Calculations on TlAcP₂O₈ in R3̄ with r2SCAN yield a ΔEf of -2.52 eV per atom. With r2SCAN, we obtain for Pt₁₂CrTi₃ in P4/mmm a ΔEf of -0.79 eV per atom. With r2SCAN, we obtain for SnPt₃Pd₄ in C2/m a ΔEf of -0.24 eV per atom. Calculations on Tl₂LiBSe₄ in I4̄ with r2SCAN+rVV10 yield a ΔEf of -0.48 eV per atom.